DFT results

Q: What does r2SCAN give for ZrHf2TaN4 (P2/m, #10)?
A: The mean bond length between the Hf site and its 6 nearest neighbours is 2.235 Å.

Q: What does r2SCAN give for SnHfSi2O7 (C2)?
A: The mean bond length between the Hf site and its 6 nearest neighbours is 2.095 Å.